amorphous In-Ga-Zn oxide (In:Ga:Zn = 2:1:3), In atom (bonded to 5 O; to 6 O without the defect; 2.66 Å from the defect) at an O vacancy (charge +2; the missing O was bonded to 2 In and 1 Zn; nearest metals Zn at 2.4 Å, Zn at 2.6 Å, In at 2.7 Å, In at 3.0 Å and In at 3.1 Å)
functional: LAK on r2SCAN geometries
remark: such values missed their lab check, which had only other elements; a learned potential made the glass
quadrupole coupling C_Q of ¹¹⁵In: 302 MHz

Al(CH₃)₃* → Al(CH₃)₂* + CH₃* on Al-terminated Al₃Ta(110) with 3.6 N(CH₃)₂ nm⁻² preadsorbed, 1.4 nm² cell
functional: harmonic transition-state theory on RPBE//rev-vdW-DF2
remark: the layer rearranges into a higher form than its reference, and a lower one may exist; the saddle has no imaginary mode on a rigid slab; the barrier may be too low, as DFT didn't follow the whole path; the saddle is mainly another motion than the bond's breaking
log10 of the backward rate constant in s⁻¹ (300 °C, per site at unit coverages): 4.2

hydroxyl-covered monoclinic ZrO₂(001) with a bridging OH density of 7.5 × 10¹⁴ cm⁻², surface Zr atom (bonded to 7 O, and to N of the adsorbate; 1.4 Å below the adsorbate-free surface's top heavy atom) beside the adsorbed product of the step O-H* + Ta(NMe2)5 → O-Ta(NMe2)4* + HNMe2, coverage 0.93 per nm²
functional: HSE06 ΔSCF on r2SCAN+rVV10 geometries
remark: its lab check passed, but had no case like this; its calibration, in a metal, may not carry over; the product may have lower forms; less sure for a transition metal in a compound
core-level Zr 3d5/2 binding energy (from the vacuum level of the adsorbate-free surface, calibrated to one measured line): 186.70 eV

amorphous indium zinc oxide with an atomic In:Zn ratio of 2:1, O atom (bonded to 2 In and 2 Zn; to 1 In and 2 Zn without the defect; 2.88 Å from the defect) at interstitial H (charge -1; as H on metal; nearest metals Zn at 1.6 Å, Zn at 2.4 Å, In at 2.7 Å, In at 3.3 Å and In at 3.4 Å)
functional: r²SCAN
remark: not checked against measurements; a learned potential made the glass; usually not the lowest form at this charge; without the cell's charged background, about 0.2 eV higher per unit of positive charge; with the core hole its sign may differ
initial-state O 1s binding-energy shift (relative to its element's mean in the defect-free film): -0.04 eV
initial-state O 1s binding-energy shift (relative to the same atom without the defect): 0.32 eV

GaAs (110) surface, otherwise clean, reaction CH3* + H* → CH4(g) (recombinative desorption) at two bonded surface atoms (Ga-CH3 and Sb-H), 1.35 nm² cell
functional: transition-state theory on rev-vdW-DF2//r2SCAN+rVV10
remark: r2SCAN+rVV10 missed its lab check on barriers
log10 of the rate constant of crossing the barrier in s⁻¹ (400 °C): 4.6
log10 of the rate constant of crossing the barrier in s⁻¹ (550 °C): 6.1
log10 of the rate constant of crossing the barrier in s⁻¹ (700 °C): 7.2

polar orthorhombic (Pca21) HfO2 with C on 1.56% of the anion sites and compensating vacancies on 1.56% of the O sites, stress-free, Hf32CO62 cell, single domain, axis 1 the long one and 3 along the polarization as counted from fluorite
functional: r2SCAN+rVV10
remark: not checked against measurements
piezoelectric constant e33: -1.09 C/m²
piezoelectric constant e31: -1.41 C/m²
piezoelectric constant e32: -1.23 C/m²
piezoelectric constant e15: -0.17 C/m²
piezoelectric constant e24: 0.71 C/m²

pristine Mo(110), band of the C-H stretch of CH2 bonded to two Mo and N (the higher in wavenumber of 2 such; one mode per cell) at the reacting site after the step NMe2* → MeN=CH2* + H* (earlier: NMe2 is adsorbed alone), 1.1 nm² cell
functional: rev-vdW-DF2
remark: such values missed their lab check in r2SCAN+rVV10; the product may have lower forms
harmonic wavenumber: 2905 cm-1

vapor-phase conversion of CoH(PF₃)₃ into CoH(C₂H₅)I(PF₃)₃ via CH₃CH₂I oxidative addition
functional: PBE0-D3(BJ)//ωB97X-D3(BJ)
remark: the same calculation in ωB97M-V missed its lab check on activation energies; backside and radical paths weren't searched
activation enthalpy at 298 K (from separated reactants, singlet path): 33.3 kJ/mol

SiH₄* on TiSi₂(131) (C54 phase, Si/Ti termination, cell with a < b < c)
functional: detailed balance with unit sticking on RPBE//rev-vdW-DF2
remark: the same calculation in rev-vdW-DF2 missed its lab check on binding energies; some starts fell apart, so it may be short-lived
log10 of the desorption rate constant in s⁻¹ (200 °C): 11.6
log10 of the desorption rate constant in s⁻¹ (300 °C): 12.3
log10 of the desorption rate constant in s⁻¹ (400 °C): 12.8

molybdenite (MoS₂) (P6₃/mmc), carbon-on-sulfur substitution complexed with a sulfur monovacancy, 2H polytype, at the measured lattice, charge -1, Cs but nearly C3v symmetry, local vibrational mode: the highest of 3
functional: GGA-PBEsol
harmonic wavenumber: 718 cm-1

the gas-phase dissociative ionization e⁻ + Y(NHMe)3 → Y(NHMe)2 + NHMe⁺ (rearranged) + 2 e⁻
functional: B2GP-PLYP-D3(BJ)//ωB97X-D3(BJ)
remark: not checked against measurements
thermochemical threshold energy at 0 K: 9.74 eV

amorphous gallium zinc oxide with an atomic Ga:Zn ratio of 1:5, O atom (bonded to 4 Zn; 3.95 Å from the defect) at an O vacancy holding one H (charge -1; as H on metal; the missing O was bonded to 1 Ga and 3 Zn; nearest metals Ga at 1.6 Å, Zn at 1.7 Å, Zn at 2.1 Å, Zn at 2.2 Å and Zn at 3.0 Å)
functional: r²SCAN
remark: such values missed their lab check; a learned potential made the glass; it may ionize in a larger cell; metals trap two of the electrons, and in HSE06 such forms are almost never as stable as charge +1
quadrupole coupling C_Q of ¹⁷O: 2.50 MHz
field-gradient asymmetry η: 0.71

interstitial oxygen near the interface between amorphous Al₂O₃ and the underlying amorphous InGaZn₄O₇, 6.7 Å into the amorphous InGaZn4O7 from interface 1, bonded to 2 O at charge +2, bonded to 1 Ga + 1 In + 2 Zn at charge -2
functional: r²SCAN
remark: one site in one model; one charge is only metastable; the glass itself may hold the carrier; the same calculation in HSE06 missed its lab check
transition level above valence band of amorphous InGaZn4O7 (+2/+1): -0.16 eV
transition level above valence band of amorphous InGaZn4O7 (+2/0): -0.04 eV

(111) CdF₂ surface, ligand transfer F* + SiHCl(CH3)2 → Cl* + SiHF(CH3)2, which hands Cl to a top Cd atom (originally bonded to 7 F), 1.50 nm² cell
functional: RPBE//r2SCAN+rVV10
remark: not checked against measurements
adsorption energy before reaction (negative if bound): 0.33 eV
reaction energy (from the separated reactants to the separated products): -0.86 eV
reaction energy (from the separated reactants to the adsorbed products, before desorption): -0.57 eV
desorption energy of the gaseous product: -0.29 eV

unfunctionalized TiC(100), ordered monolayer of the phosphonic acid C6H7O3P (R-PO(OH)2 → RPO3H* + ½ H2, R = phenyl), 4.29 molecules per nm², 2 per cell
functional: optB88-vdW on rev-vdW-DF2 geometries
remark: this kind of calculation missed its lab check; such changes were mostly too negative; noisy by about 0.05 eV
change in work function on coating: -0.49 eV

amorphous In-Ga-Zn-O (In:Ga:Zn = 2:1:1), In atom (bonded to 6 O; 2.77 Å from the defect) at interstitial H (charge -1; as H on metal; nearest metals In at 1.8 Å, In at 2.1 Å, In at 2.8 Å, Ga at 3.1 Å and In at 3.2 Å)
functional: HSE06 on r2SCAN geometries
remark: such values missed their lab check, which had only other elements; a learned potential made the glass; usually not the lowest form at this charge
quadrupole coupling C_Q of ¹¹⁵In: 285 MHz

GaSb (110) surface, otherwise clean, reaction PH3(g) + CH3* → PH2* + CH4(g) (exchange with a surface group; the molecule's H atom bonds to the surface group's C atom, and the rest of the molecule stays on the surface) at a surface Ga atom, a neighbouring Sb bears H, 1.58 nm² cell
functional: RPBE//r2SCAN+rVV10
remark: not checked against measurements
activation barrier (from the adsorbed state): 1.30 eV
transition-state energy (relative to the separated reactants): 1.10 eV
reverse barrier (from the adsorbed products): 1.64 eV

MgZnSe2 (P-4m2), Zr on Mg's site, an ordered alloy, with the pure elements as reservoirs
functional: r2SCAN+rVV10 with HSE06 band edges
remark: not checked against measurements
formation energy with Fermi level in mid gap: 0.96 eV
most stable charge with Fermi level in mid gap: 2 e

CoPtO2 (R-3m)
functional: LAK
remark: not checked against measurements
Fermi surface area summed over both spins: 13.6 Å⁻²
mean Fermi velocity: 11.0 ×10⁵ m/s
density of states at the Fermi level: 0.0785 states/(eV atom)

HfO2 (Pca21), C on O's site next to Mg on Hf's site, charge -1, at a 3-fold site of O, C1 symmetry, local vibrational mode: the only one, mainly a stretch of O-C
functional: HSE06 at r2SCAN's lattice
remark: its lab check passed, but had no case like this
harmonic wavenumber: 1010 cm-1

(001)-oriented ferroelectric PbZr₀.₅Ti₀.₅O₃ film (P4mm) sandwiched between short-circuited cobalt-terminated CoAl(001) electrodes, 17 cation planes thick, ending in (Zr,Ti)O2, ordered alloy, CsCl-type CoAl strained to fit the film, abrupt single-domain model
functional: PBEsol with a finer k-mesh on r2SCAN+rVV10 geometries
remark: the same calculation in r2SCAN+rVV10 missed its lab check; sensitive to spin; a band edge is near the Fermi level in r2SCAN+rVV10, so carriers may spill into the film; includes any change in the interface's bonding
change in the electron barrier on polarization switching (pointing away from the electrode minus toward it): 1.16 eV

gaseous Fe(chd)(CO)3⁺, doublet, cation of: tricarbonyl(1,3-cyclohexadiene)iron
functional: ωB97X-D3(BJ)
shortest Fe-C distance (center to ligand): 1.870 Å
longest Fe-C distance (center to ligand): 2.236 Å
smallest C-Fe-C angle: 94 degrees
largest C-Fe-C angle: 97 degrees
smallest C-Fe-chd angle: 107 degrees
largest C-Fe-chd angle: 127 degrees

Si, fluorine in an interstitial position complexed with oxygen in an interstitial position, net spin 1 μB at charge 0 and 0 μB at charge -1, in a metastable form at charge 0
functional: r²SCAN
remark: one charge is never the lowest (negative U); from an extrapolated curve; such values missed their lab check
relaxation energy (charge 0, from the geometry of charge -1): 0.17 eV
Huang Rhys factor (charge 0, from the geometry of charge -1): 7.2

elementary step *SiI₂CH₃ → *SiICH₃ + *I on tetragonal-phase MoSi₂(110) with mixed Mo/Si termination
functional: RPBE//rev-vdW-DF2
remark: further bonds break past the saddle
activation barrier from the adsorbed reactant: 0.12 eV